First-principles data

optB88-vdW//r2SCAN+rVV10 run on bare amorphous HfO2, reaction Ru(tmm)(CO)3 → RuC7H6O3* (in which its C bonds to the surface's O; Ru(tmm)(CO)3 = tricarbonyl(trimethylenemethane)ruthenium), 1.19 nm² cell (remark: r2SCAN+rVV10 missed its lab check on barriers; one patch of a glass that a learned potential made) finished: transition-state level, with the zero of energy at the separated reactants = -0.81 eV
r2SCAN+rVV10 run on bare W(110) slab, reaction Mo(cht)(CO)3 → C10H7MoO3* + H* (by C-H scission; Mo(cht)(CO)3 = tricarbonyl(cycloheptatriene)molybdenum) at a full inhibitor layer of butanethiol (bound by BuSH → C4H9S* + ½ H2; 6.1 per nm²), 1.48 nm² surface unit cell (remark: not checked against measurements; from a constrained structure, not a true saddle; the inhibitors move aside, over an unknown barrier) finished: transition-state level, with the zero of energy at the separated reactants = 6.72 eV, shift of the transition-state energy by the inhibitor, inhibited less uninhibited surface, each at its best site = 12.83 eV
rev-vdW-DF2//r2SCAN+rVV10 run on amorphous SiO₂ with 4.1 OH/nm², reaction O-H* + HfCl4 → O-HfCl3* + HCl at a full inhibitor layer of phenol (bound by phenol + OH* → C6H5O* + H2O; 4.1 per nm²), less one molecule per cell,, 1.45 nm² surface unit cell (remark: not checked against measurements; one patch of a glass that a learned potential made; the slab has a lower form) finished: transition-state level, with the zero of energy at the separated reactants = 0.90 eV, transition-state energy relative to the adsorbed state = 1.42 eV, shift of the transition-state energy by the inhibitor, inhibited less uninhibited surface, each at its best site = 1.36 eV, energy change of reaction from isolated reactants to adsorbed products = 0.37 eV, reaction energy from the separated reactants to the separated products = 0.31 eV
r2SCAN+rVV10 run on TiN(100) (clean surface), reaction Ru(EtCp)2 → C14H17Ru* + H* (by C-H scission, on the surface's metal atoms; Ru(EtCp)2 = bis(ethylcyclopentadienyl)ruthenium) at a full inhibitor layer of diethyl disulfide (bound by Et2S2 → 2 C2H5S*; 2.8 per nm²), 1.78 nm² surface unit cell (remark: not checked against measurements; from a constrained structure, not a true saddle; its electronic state is in doubt) finished: transition-state level, with the zero of energy at the separated reactants = 2.19 eV, transition-state energy relative to the adsorbed state = 2.85 eV, shift of the transition-state energy by the inhibitor, inhibited less uninhibited surface, each at its best site = 1.86 eV
r2SCAN+rVV10 run on bare Ru(0001) slab, reaction Si(OH)(OtBu)3 → C12H27O4Si* + H* (by O-H scission; Si(OH)(OtBu)3 = tris(tert-butoxy)(hydroxy)silane) at a full inhibitor layer of butanethiol (bound by BuSH → C4H9S* + ½ H2; 5.7 per nm²), less one molecule per cell,, 1.57 nm² surface unit cell (remark: not checked against measurements; a structure isn't fully relaxed; a surface atom is drawn up, over an unknown barrier; from a constrained structure, not a true saddle; the inhibitors move aside, over an unknown barrier) finished: transition-state level, with the zero of energy at the separated reactants = 5.53 eV, transition-state energy relative to the adsorbed state = 6.26 eV, shift of the transition-state energy by the inhibitor, inhibited less uninhibited surface, each at its best site = 6.84 eV
r2SCAN+rVV10 run on bare Cu(111), reaction Si(NCO)4 → Si(NCO)3* + NCO* at a full inhibitor layer of butanethiol (bound by BuSH → C4H9S* + ½ H2; 6.1 per nm²), less one molecule per cell,, 1.48 nm² cell (remark: not checked against measurements; a higher saddle may lie on the way; from a constrained structure, not a true saddle) finished: transition-state level, with the zero of energy at the separated reactants = 1.88 eV, transition-state energy relative to the adsorbed state = 2.63 eV, shift of the transition-state energy by the inhibitor, inhibited less uninhibited surface, each at its best site = 1.60 eV